Simulation summary

A Ga atom (neighbours O at 1.88, 1.89, 2.08 and 2.22 Å; H at 1.54 Å; nearest metal Zn at 2.90 Å; 1.54 Å from the defect) at interstitial H (charge -1; as H on metal; nearest metals Ga at 1.5 Å, Zn at 2.3 Å, Ga at 2.5 Å, Ga at 2.9 Å and Zn at 3.0 Å) in InGaZnO$_4$ (amorphous) was studied in HSE06 on r²SCAN geometries (remark: such values missed their lab check; a learned potential made the glass; the structure isn't a minimum in HSE06; usually not the lowest form at this charge), where its NQCC C_Q for Ga-71 equals -37.7 MHz and its electric-field-gradient (EFG) asymmetry η equals 0.41.